| formula | symmetry | case | functional | remark | result |
|---|---|---|---|---|---|
| hexagonal Zr4InC3 | No. 194 | - | DFT (r2SCAN) | - | root mean square Fermi velocity 5.18 10⁵ m/s; unscreened plasma frequency along a 3.59 eV; plasma frequency along the b axis 3.59 eV; plasma frequency ωp along c 1.51 eV |
| tetragonal CaPd2O4 (110) surface | No. 88 | - | DFT (r2SCAN) | - | workfunction 5.08 eV |
| FeB-type titanium monosilicide | No. 62 | wavelength: 633, thickness: 10 | r²SCAN, for the best-conducting or the mean polarisation | above a zero of ε1 at 0.28 eV that is too damped to count | first plasmon energy Ep (best-conducting or mean polarisation) 18.93 eV |
| tetragonal Fe4RhSi | No. 123 | - | r²SCAN+DMFT at 600 K with a fixed double counting, paramagnetic, with an assumed rate for phonons | - | DMFT-calculated specific electrical resistance at 600 K 123 micro-ohm cm; S (DMFT, 600 K) 7.5 μV K⁻¹ |
| rhombohedral manganese carbodiimide | No. 166 | - | r²SCAN, with HSE06's ε∞ | - | highest zone-centre vibrational frequency including the LO shift 2230 cm^-1; zero-frequency birefringence 0.87 |
| rock-salt calcium polonide | - | temperature: 300, grain: 50, mass of: Ca, mass: 137.3 | Boltzmann equation in r²SCAN, with Ca's mass set to 137.3 | - | relative coherence contribution to the lattice thermal conductivity at 300 K (BTE, r2SCAN, one element's mass changed) 0.73 %; four-phonon contribution to the total scattering rate of heat-carrying phonons at 300 K with one element's mass modified (BTE, r2SCAN) 18.2 %; Λ50 at 300 K (phonon BTE, r2SCAN, mass of one element changed) 23.9 nm; κph,a (300 K, r2SCAN BTE, modified mass for one atomic species) 6.25 W/(m·K); κL along b at 300 K (r2SCAN, phonon BTE, modified mass for one element) 6.25 W/(m·K); κL along c at 300 K (r2SCAN BTE, mass of one atomic species changed) 6.25 W/(m·K) |
| huebnerite manganese(II) tungstate | - | - | r²SCAN+U | - | Debye velocity vD 3.04 km/s; fastest elastic wave speed in any crystal direction 6.31 km/s; minimum sound velocity over all directions 1.98 km/s; longitudinal acoustic impedance of the polycrystalline aggregate 39.1 MRayl; Cahill minimum thermal conductivity κ_min at 300 K 1.03 W/(m·K) |
| orthorhombic Co5Ga6 (123) surface | No. 71 | - | DFT (r2SCAN) | - | workfunction 4.72 eV |